r²SCAN+SOC predicts that trigonal Y2CF2 (P-3m1) has a valence spin splitting of 0.00 meV, a valence spin splitting coefficient α of 0.00 eV Å, a conduction spin splitting of 0.00 meV and a conduction spin splitting coefficient α of 0.00 eV Å.

r²SCAN+U gives orthorhombic Fr2TiF5 (Pmmm) a net moment of 0.00 μB/atom.

r²SCAN+rVV10 gives BaPtAs (P213) an elastic constant (C11) of 103 GPa, an elastic constant (C12) of 69.7 GPa and an elastic constant (C44) of 32.9 GPa.

r2SCAN meta-GGA gives C3H14FInN2O6P2 (P-1) a r2SCAN gap without the coupling of 5.71 eV.

r2SCAN meta-GGA predicts that tetragonal YSc15Zr4 (P4/mmm) has a states at the Fermi level of 0.93 per eV per atom.

r²SCAN+rVV10 gives CsKGeS3 (C2/m) an electrons per atom (filled shells, Ge 4p) of 2.2, an electrons per atom (filled shells, S 3p) of 4.9 and a band centre from the valence band top (filled shells, S 3p) of -1.40 eV.

r²SCAN shifted to the HSE06 gap predicts that ZnTiWO6 (P-31c) has an onset of direct absorption at 1 per μm of 4.45 eV, a calculated onset above band gap of 0.35 eV, an onset of direct absorption at 10 per μm of 4.58 eV, a direct absorption at 589 nm of 0.00 per μm and an efficiency of an ideal solar cell 0.5 μm thick by direct absorption of 0.0 %.

r²SCAN+rVV10 gives rhombohedral K4MnNp3Te8 (R-3m) a magnetisation of 0.33 T and a spin polarisation at Fermi level of 100 %.

r2SCAN meta-GGA gives tetragonal CaNiGeH (P4/nmm) an absorption of a small sphere in water (400 to 700 nm) of 25 μm²/μm³ and an absorption of a small sphere in water (700 to 1350 nm) of 8.0 μm²/μm³.

r2SCAN meta-GGA gives rhombohedral Hf3N (R-3c) a states at Fermi level with spin-orbit coupling of 0.67 per eV per atom and a cohesive energy with spin-orbit coupling of 6.74 eV/atom.

r²SCAN+SOC gives orthorhombic strontium thiogallate (Fddd) a valence spin splitting of 0.00 meV, a valence spin splitting coefficient α of 0.00 eV Å, a conduction spin splitting of 0.00 meV and a conduction spin splitting coefficient α of 0.00 eV Å.

r2SCAN meta-GGA predicts that orthorhombic Ti2Sn (Cmcm) has a plasma frequency of 2.22 eV, a rms Fermi velocity of 2.26 ×10⁵ m/s, a resistivity times mean free path of 25.4 ×10⁻¹⁶ Ω m², a lowest plasma frequency of 1.86 eV, a highest plasma frequency of 2.48 eV and a resistivity times mean free path along best axis of 20.1 ×10⁻¹⁶ Ω m².